First-principles data

Calculations on tricarbonyl(trimethylenemethane)ruthenium adsorbed on a full inhibitor layer of ethanethiol (bound by EtSH → C2H5S* + ½ H2; 6.3 per nm²), less one molecule per cell, on clean Ru(0001) (1.57 nm² of surface per supercell) with transition-state theory on r²SCAN+rVV10 (remark: not checked against measurements; with estimated vibrations) yield a log10 of the rate constant for non-dissociative desorption in s⁻¹ at 150 °C of 12.7.
Calculations on the gas-phase reaction AlMe(NMe2)2 → AlMe(NMe2) + NMe2 with r²SCAN-D4//PBE0-D3(BJ) (remark: not checked against measurements) yield a BDE_298 of 349.9 kJ mol⁻¹.
Calculations on Au at the Si position in α-quartz silica (charge -2, spin 1/2, about C1 symmetry, nucleus: O with 1 Si at 1.55 Å and 1 Au at 2.38 Å, 2.38 Å from the atom with the most spin) with PBEsol on HSE06 geometries yield a Fermi contact hyperfine coupling a<sub>iso</sub> of ¹⁷O of -31.6 MHz, an axial component of the ¹⁷O hyperfine tensor, (A∥ − A<sub>iso</sub>)/2 of -13.3 MHz, an eQV_zz/h at the ¹⁷O nucleus of -2.55 MHz and a Voronoi atomic spin population ρ of 0.086 electrons.
With ωB97M-V/SMD//B3LYP-D4 with 12 explicit outer waters, we obtain for the aqueous complexation reaction [Fe(H<sub>2</sub>O)<sub>6</sub>]³⁺ + CH<sub>3</sub>O<sub>3</sub>S⁻ = [Fe(CH<sub>3</sub>O<sub>3</sub>S)(H<sub>2</sub>O)<sub>5</sub>]²⁺ + H<sub>2</sub>O (ligand, in any protonation state: methanesulfonate) (remark: this method missed its lab check; the method's mean absolute error on like measurements is 1.8 log units) a log K for binding at 25 °C of 2.8 and a standard-state reaction Gibbs free energy (25 °C) of -15.8 kJ mol⁻¹.
With ωB97M-V//ωB97X-D3(BJ), we obtain for the gas-phase dissociative electron attachment e⁻ + TaCl(NMe2) → TaCl + NMe2⁻ (remark: not checked against measurements; a ground state's spin is unsure; spin-contaminated) a 0 K thermochemical limit for the reaction of 3.72 eV.
With DFT-HSE06, we obtain for F hopping between interstitial positions in HfZrO<sub>4</sub> (HZO) (space group Pc) (an ordered alloy, path: the lowest for long-range travel along one line, charge -1) (remark: a rival form or path lies close; not checked against measurements) an activation volume for migration (positive when the barrier increases with pressure) of 0.1 Å3, a strain derivative of the migration barrier for biaxial strain in the (001) plane (tensile positive) of 76 meV/% and a strain derivative of the migration barrier for uniaxial stress along [100] (tensile strain positive) of 14 meV/%.
With DFT-r2SCAN, we obtain for interstitial N in bixbyite In2O3 (space group Ia-3) (charge +2, C1 symmetry, local vibrational mode: the 2nd highest of 3, an asymmetric O-N-O stretch) (remark: its lab check passed, but had no case like this) a wave number within the harmonic approximation of 977 cm^-1 and a harmonic vibrational frequency with the defect's ¹⁴N replaced by ¹⁵N of 957 cm^-1.
Calculations on a Si dangling bond (backed by three Si, a model of the Pb1 centre) near the interface of SiO2 on Si(001) (model 2) (1.1 Å into the Si from interface 2) with DFT-HSE06 (remark: one site in one model) yield a total spin magnetization in charge state 0 of 1 μ_B, a shortest bond distance from the Si atom, to a neighboring Si, charge state 0 of 2.329 Å, an IAO charge of the Si atom, charge state 0 of -0.10 e and a maximum on-site spin moment from Hirshfeld partitioning, on Si, charge state 0 of 0.57 μ_B.
Calculations on a pair made of a La vacancy and N at the O position in hexagonal lanthanum oxide (space group P-3m1) (charge +1, spin 1/2, on the O site with 4 La at a mean 2.39 Å, about C1 symmetry, nucleus: La with 6 O at 2.34 to 2.56 Å and 1 N at 3.26 Å, 3.26 Å from the atom with the most spin) with DFT-HSE06 (remark: the isotropic part lacks core polarization) yield a ¹³⁹La isotropic hyperfine coupling constant of -3.29 MHz and an axial component T of the ¹³⁹La A-tensor (A∥ = a<sub>iso</sub> + 2T) of 0.88 MHz.
With transition-state theory on ωB97M-V//PBE0-D3(BJ), we obtain for the gas-phase reaction SiH3(NSi2H6) + NH3 → SiH3(NH2) + disilazane (NSi2H6: disilylamido) (remark: not checked against measurements; the barrier from the reactants' complex may be much higher) a decadic logarithm of the rate per molecule (s⁻¹) at T = 200 °C with 100 Pa of the co-reactant of -11.2, a decadic logarithm of the rate per molecule (s⁻¹) at T = 300 °C with 100 Pa of the co-reactant of -8.8 and a decadic logarithm of the rate per molecule (s⁻¹) at T = 400 °C with 100 Pa of the co-reactant of -7.1.
Calculations on the gas-phase reaction MoOF3 → MoF3 + O with PBE0-D3(BJ) yield a d(Mo-O) to the leaving ligand in the reactant of 1.646 Å, a total WMBO to the leaving ligand of 2.01, a relaxed force constant of the dissociating bond of 929 N/m, a QTAIM charge of the leaving ligand in the reactant of -0.78 e and a vertical electronic dissociation energy (unrelaxed fragments) of 643 kJ mol⁻¹.
With HSE06 on r²SCAN geometries, we obtain for 1/6[11-2](111) slip in InP (indium phosphide) (space group F-43m) (glide set, 2% biaxial compressive strain in the slip plane) (remark: not checked against measurements) an unstable stacking fault energy γ<sub>usf</sub> with relaxation only normal to the slip plane of 1194 mJ/m² and a generalized stacking fault energy (GSFE) at the end of the slip path, relaxed only normal to the fault plane of 16.3 mJ/m².